DFT results

crystal; symmetry; case; method; average N–Sn bond length over 4 bonds to the defect N [angstrom]
α-OSn; P4/nmm; N_O center, charge -1, S4 but nearly D2d symmetry; HSE06 at r²SCAN's lattice; 2.165